Calculated properties

1. gaseous TaF4(OSiMe3), name: tetrafluoro(trimethylsiloxo)tantalum: binary-encounter-Bethe (BEB) theory on G0W0 levels//ωB97X-D3(BJ) (remark: not checked against measurements) electron-impact TICS at 100 eV 21.4 Å², electron-impact TICS at 200 eV 18.2 Å², electron-impact TICS at 500 eV 11.3 Å², electron-impact TICS at 1000 eV 7.05 Å²
2. tetragonal PbTiO3 (space group P4mm), Se_O, Wyckoff 1b site, 1-fold coordinated by Ti, mean neighbour distance 1.76 Å: DFT-r2SCAN net atomic charge of Se from Bader analysis, defect charge state +6 1.42 e, net atomic charge of Se from Bader analysis, defect charge state +1 -0.68 e, net atomic charge of Se from Bader analysis, defect charge state 0 -0.94 e
3. monoclinic HfO2, nearest-neighbor Cu_i–Si_Hf pair, charge +2, spin 1/2, about C1 symmetry, nucleus: Cu with 5 O at 1.91 to 2.24 Å, 1 Si at 2.52 Å and 1 Hf at 2.74 Å, part of the defect and with the most spin: DD-PBE0 on HSE06 geometries (remark: transition-metal guests' couplings missed their lab check; the orbital term is left out, and may be large) dipolar ⁶³Cu hyperfine coupling A_dip (A∥ = A_iso + 2A_dip) -261 MHz
4. single Zn_N substitution 2.1 Å below the (100) surface of TiN: rev-vdW-DF2 h_Zn above the clean-surface top atomic plane -1.94 angstrom, off-site relaxation distance of zinc 0.20 angstrom, shortest Zn–Ti distance 2.28 angstrom, partial charge on Zn from Bader analysis -0.90 e, greatest distance moved by a host atom 0.51 angstrom
5. a-In–Ga–Zn–O with cation ratio In:Ga:Zn = 1:1:2, O atom (neighbours Zn at 2.15 Å (which has 4 O), In at 2.15 Å (6 O), In at 2.17 Å (6 O), In at 2.18 Å (4 O); 3.43 Å from the defect) at an O vacancy holding one H (charge 0; as H on metal; the missing O was bonded to 3 In and 1 Zn; nearest metals Zn at 1.9 Å, In at 2.0 Å, In at 2.3 Å, In at 2.6 Å and Zn at 3.7 Å): DFT-r2SCAN (remark: a learned potential made the glass; it may ionize in a larger cell; this form is never the stable one in HSE06) atomic s spin population ρ_s in the PAW sphere 0.008 electrons, p component of the local spin magnetization in the PAW sphere 0.047 electrons
6. As dangling bond backed by one each of As, Ga and In, with a NH2 group added, near the interface of Al2O3 on As-terminated In0.5Ga0.5As(001), in In0.5Ga0.5As, 1.3 Å from the lower As-terminated In0.5Ga0.5As(001)/Al2O3 interface (no. 2): DFT-HSE06 (remark: one site in one model; the passivant also bonds to other atoms; the defect moves or rebonds away from this site; its depth differs with its charge; this method missed its lab check) one third of the trace of the 75As hyperfine tensor A, atom with the most spin, charge state -1 172.8 MHz
7. magnesium oxide MgO, C_O, spin-polarized, total moment 1 μB at charge state +3 and 2 μB at charge state +2, not the lowest-energy structure but a metastable one at charge state +2: HISS + one-dimensional multiphonon theory with HSE06 coupling (remark: it has rearranged away from the named sites; one charge is never the lowest (negative U); from an extrapolated curve; such values missed their lab check badly, and real capture can be far faster) direct nonradiative multiphonon electron capture cross section at T = 300 K, initial charge state +3 7e-16 cm²
8. amorphous In-Zn oxide (In:Zn = 2:1), O atom (neighbours Zn at 2.05 Å (which has 4 O), In at 2.06 Å (4 O), In at 2.16 Å (6 O), In at 2.24 Å (5 O)), defect-free, quenched sample 1, 1 eV broadening, energy scale calibrated to ZnO's measured peak: r2SCAN with a full core hole (remark: such values missed their lab check; a learned potential made the glass) O K-edge XANES onset energy at σ = 0.25 Mb 531.50 eV, center of mass of the O K-edge XAS spectrum between 528 and 548 eV 538.35 eV, energy position of peak 1 of 3 in the O K-edge X-ray absorption near-edge structure 532.9 eV, O K-edge XAS peak position (peak 2 of 3) 534.9 eV, energy position of peak 3 of 3 in the O K-edge absorption spectrum 537.5 eV
9. bare WC(0001), ending in W, ordered monolayer of the amine C12H27N (R-NH2 → RNH2*, R = dodecyl), 3.9 molecules/nm², 2 per cell: rev-vdW-DF2 (remark: this kind of calculation missed its lab check; such changes were mostly too negative) work-function modification Δϕ due to the coating -2.59 eV
10. amorphous gallium zinc oxide with an atomic Ga:Zn ratio of 2:1, Ga atom (bonded to 4 O; 2.27 Å from the defect) at an O vacancy with one H 2.5 Å away (charge -1; as H on metal; the missing O was bonded to 2 Ga and 2 Zn; the metals nearest to the vacant site are Zn at 1.6 Å, Ga at 2.1 Å, Ga at 2.2 Å, Zn at 2.4 Å and Ga at 3.6 Å): LAK on r2SCAN geometries (remark: such values missed their lab check; a learned potential made the glass; metals trap two of the electrons; the sign means little, as η is near 1) C_Q (e²qQ/h) of ⁷¹Ga 10.9 MHz
11. Ru(0001) slab with H adatoms in threefold fcc sites at full monolayer coverage, N atom (bonded to H, C and Si; one of 2 alike) of intact adsorbed SiH2(NHtBu)2, at a coverage of 0.63/nm²: RPBE ΔSCF on r2SCAN+rVV10 geometries (remark: its lab check passed, but had no case like this; at best metastable, as a reacted form is lower) N 1s binding energy (referenced to the Fermi level, calibrated to one measured line) 397.83 eV
12. galena (PbS) (space group Fm-3m), W on Pb's site: r2SCAN+rVV10 nearest-neighbour distance d_NN of W (neighbour: S), charge +4 2.40 angstrom, magnitude of the W displacement from its lattice site for defect charge +4 0.01 angstrom, nearest-neighbour distance d_NN of W (neighbour: S), charge +3 2.47 angstrom, magnitude of the W displacement from its lattice site for defect charge +3 0.00 angstrom, nearest-neighbour distance d_NN of W (neighbour: S), charge +2 2.49 angstrom, magnitude of the W displacement from its lattice site for defect charge +2 0.04 angstrom
13. bilayer of GaSe-type GaInSe2 (Se-Ga-In-Se from the bottom) midway between AbbA BaaB and AbbA CbbC stacking, stacking notation starts at the bottom, capitals mark anions: rev-vdW-DF2 (remark: not checked against measurements; sensitive to the choice of valence shells) energy vs. the AbbA BaaB stacking 13.73 meV per unit cell, interlayer spacing d (between the facing atomic planes) 3.239 angstrom
14. reaction Al(CH3)(Cp)* → Al(Cp)* + CH3* on Al-terminated D023-ZrAl3(110): harmonic transition-state theory on rev-vdW-DF2 (remark: this method missed its lab check on barriers) log10 k_fwd (s⁻¹) at 200 °C 12.1, log10 k_fwd (s⁻¹) at 300 °C 12.2, log10 k_fwd (s⁻¹) at 400 °C 12.3, lg(k_rev/s⁻¹) at 300 °C, site-normalised, unit coverages 11.0
15. F substituting for the O of an O dangling bond backed by a single Si, near the a-SiO2/monolayer MoS2 interface, d_int = 0.5 Å (in a-SiO2, from interface #1): HSE06+D3(BJ) (remark: one site in one model; not checked against measurements) passivation reaction energy (negative if exothermic) exchanging atoms with F2 molecules and O2 molecules (Fermi level at mid-gap of monolayer MoS2) -3.26 eV
16. ZnInGaO4 (space group R3m), Pt on Ga's site, ordered model, charge -1, Pt relaxed off the site, no free-carrier scattering, 1e20 defects/cm³, averaged over directions: r2SCAN + T-matrix and Boltzmann transport (remark: this method missed its lab check on dopants that give free carriers; the defect's scattering is probably a little low; the real, disordered material conducts heat much less well) phonon thermal conductivity at 200 K 25.6 W/mK, phonon thermal conductivity at 400 K 12.7 W/mK, phonon thermal conductivity at 600 K 8.55 W/mK